{"compound": "decomposition of adsorbed Al(CH₃)₃ to adsorbed Al(CH₃)₂ and adsorbed CH₃ on the Ni(111) surface", "method": "harmonic transition-state theory on r²SCAN+rVV10//rev-vdW-DF2", "remark": "the same calculation in rev-vdW-DF2 missed its lab check on barriers; it probably has a faster way to split; no saddle, as the path falls straight to the products", "log10 of the forward rate constant in s⁻¹ (200 °C)": 12.9, "log10 of the forward rate constant in s⁻¹ (300 °C)": 12.8, "log10 of the forward rate constant in s⁻¹ (400 °C)": 12.6, "log10 of the backward rate constant in s⁻¹ (300 °C, per site at unit coverages)": 9.4, "log10 of the reaction probability per collision from the gas (300 °C)": 0.0}
{"compound": "gaseous AlCl(NMe2)⁺", "system": "singlet, cation of: chloro(dimethylamido)aluminium", "method": "ωB97X-D3(BJ)", "Hirshfeld charge on the Al atom [e]": 0.94, "Hirshfeld charge on the Cl atom [e]": -0.02, "Hirshfeld charge on the dimethylamido ligand [e]": 0.08}
{"compound": "c-In₂O₃", "system": "Si_In-Mg_In associate, charge 0, on the In site with 6 O at 2.13 to 2.23 Å, atom: Si with 4 O at 1.66 to 1.70 Å, part of the defect", "method": "DFT-r2SCAN", "Bader charge of Si (ground state) [e]": 3.15}
{"compound": "the reaction MoO(NH3)* → Mo(NH2)(OH)* on Mo/N-terminated β-Mo2N(001)", "method": "harmonic transition-state theory on optB88-vdW//rev-vdW-DF2", "remark": "the same calculation in rev-vdW-DF2 missed its lab check on barriers", "log10 of the forward rate constant in s⁻¹ (200 °C)": 0.6, "log10 of the forward rate constant in s⁻¹ (300 °C)": 2.7, "log10 of the forward rate constant in s⁻¹ (400 °C)": 4.1}
{"compound": "gas-phase reaction ZnH(NEtMe) → Zn(NEtMe) + H", "method": "CCSD(T)//PBE0-D3(BJ)", "bond dissociation enthalpy at 298 K [kJ/mol]": 351.2}
{"compound": "α-cristobalite SiO₂(101) at a single-silanol coverage of 4.9 groups/nm²", "system": "etch step (*O)3Ti(OH) + HCl(g) → (*O)3TiCl + H2O(g) (HCl replacing OH; Ti in place of the reacting Si atom), 1.63 nm² surface cell", "method": "HSE06-D3(BJ)//r²SCAN+rVV10", "remark": "not checked against measurements", "adsorption energy before reaction (negative if bound) [eV]": -0.41, "reaction energy (from the separated reactants to the separated products) [eV]": -0.32, "reaction energy (from the separated reactants to the adsorbed products, before desorption) [eV]": -0.91, "desorption energy of the gaseous product [eV]": 0.59}
{"compound": "zinc-blende AlP", "system": "point defect H_P", "method": "r²SCAN with HSE06 band edges", "remark": "a further charge may be stable", "highest stable charge [e]": 2}
{"compound": "O/2H-WS₂ (adatom on a free-standing monolayer, ε_xx = ε_yy = +4%)", "method": "r²SCAN+rVV10", "most stable charge with Fermi level in mid gap [e]": 0.00}